Compound  System  Functional  Remark  Result
ligand exchange Ti(N(CH<sub>3</sub>)<sub>2</sub>)4 + SiH(CH<sub>3</sub>)<sub>3</sub> → TiH(N(CH<sub>3</sub>)<sub>2</sub>)3 + Si(CH<sub>3</sub>)<sub>3</sub>(N(CH<sub>3</sub>)<sub>2</sub>) in the gas phase  -  ωB97M-V//ωB97X-D3(BJ)  not checked against measurements  Δ<sub>r</sub>H(298 K) 32.6 kJ/mol; Gibbs free energy of reaction at 100 °C and 1 bar 29.7 kJ/mol; Gibbs free energy of reaction at 200 °C and 1 bar 28.2 kJ/mol; Gibbs free energy of reaction at 300 °C and 1 bar 26.6 kJ/mol; Gibbs free energy of reaction at 400 °C and 1 bar 24.8 kJ/mol
the gas-phase abstraction Ir(Me-amd)(CO)2 + CH3 → Ir(CH3NC(CH2)NCH3)(CO)2 + CH4  Me-amd: N,N'-dimethylacetamidinate  r2SCAN-D4//ωB97X-D3(BJ)  the same calculation in ωB97M-V missed its lab check on transition metals' reaction enthalpies  Δ<sub>r</sub>H(298 K) -45.2 kJ/mol
vapor-phase oxidative addition (OA) step Ru(CO)<sub>3</sub> + GeH<sub>4</sub> → RuH(GeH<sub>3</sub>)(CO)<sub>3</sub>  -  ωB97M-V//ωB97X-D3(BJ)  this method missed its lab check on transition metals' reaction enthalpies  Δ<sub>r</sub>H(298 K) -171.9 kJ/mol; Gibbs free energy of reaction at 100 °C and 1 bar -116.7 kJ/mol; Gibbs free energy of reaction at 200 °C and 1 bar -101.4 kJ/mol; Gibbs free energy of reaction at 300 °C and 1 bar -86.2 kJ/mol; Gibbs free energy of reaction at 400 °C and 1 bar -71.2 kJ/mol
vapor-phase oxidative addition (OA) step Pt(PF<sub>3</sub>)<sub>3</sub> + CH<sub>3</sub>CH<sub>2</sub>I → Pt(C<sub>2</sub>H<sub>5</sub>)I(PF<sub>3</sub>)<sub>3</sub>  -  PW6B95-D3(BJ)//ωB97X-D3(BJ)  the same calculation in ωB97M-V missed its lab check on transition metals' reaction enthalpies; the path may end in a higher isomer of the product  Δ<sub>r</sub>H(298 K) -40.9 kJ/mol
gas-phase reaction between Si(CH<sub>3</sub>)<sub>4</sub> and atomic O yielding Si(CH<sub>2</sub>)(CH<sub>3</sub>)<sub>3</sub> and OH by abstraction  -  PBE0-D3(BJ)//ωB97X-D3(BJ)  -  Δ<sub>r</sub>H(298 K) -11.1 kJ/mol
protonolysis reaction RhH(CO)<sub>4</sub> + CH<sub>3</sub>C(O)OH → Rh(CH<sub>3</sub>C(O)O)(CO)<sub>4</sub> + H<sub>2</sub> in the gas phase  -  ωB97M-V//ωB97X-D3(BJ)  this method missed its lab check on transition metals' reaction enthalpies  Δ<sub>r</sub>H(298 K) 54.0 kJ/mol; Gibbs free energy of reaction at 100 °C and 1 bar 71.5 kJ/mol; Gibbs free energy of reaction at 200 °C and 1 bar 76.4 kJ/mol; Gibbs free energy of reaction at 300 °C and 1 bar 81.1 kJ/mol; Gibbs free energy of reaction at 400 °C and 1 bar 85.6 kJ/mol
protolytic elimination of CH<sub>4</sub> from TaH<sub>2</sub>(CH<sub>3</sub>)Cl<sub>2</sub> + H<sub>2</sub> to form TaH<sub>3</sub>Cl<sub>2</sub> in the gas phase  -  r2SCAN-D4//ωB97X-D3(BJ)  the same calculation in ωB97M-V missed its lab check on transition metals' reaction enthalpies  Δ<sub>r</sub>H(298 K) -7.6 kJ/mol
gas-phase reaction Mo(cyclo[CH2CHCHCHCHCHCH])(CO)2 + Si(CH3)(OSiH3)3 → Mo(cyclo[CH2CHCHCHCHCHCH])(Si(OSiH3)3)(CH3)(CO)2  second reactant: a molecular model of a methyl; surface modeled: a low-k organosilicate  PBE0-D3(BJ)//ωB97X-D3(BJ)  not checked against measurements; the path may end in a higher isomer of the product  Δ<sub>r</sub>H(298 K) -24.7 kJ/mol